DFT results

When the band of the skeletal bend at Ru bonded to C and 9 Ru (mixed with the skeletal bend at CH2 bonded to C and three Ru; antisymmetric Ru-C stretch of CH2 bonded to C and three Ru; 2 modes per cell) at the reacting site after the step ZnEt* → Zn* + Et* (earlier: ZnEt2 dissociates at its bond to Et) on uncovered (0001) face of ruthenium (1.0 nm² cell) is calculated with r2SCAN+rVV10 (remark: the product may have lower forms), the contribution of the assigned motion to the band is 38 %.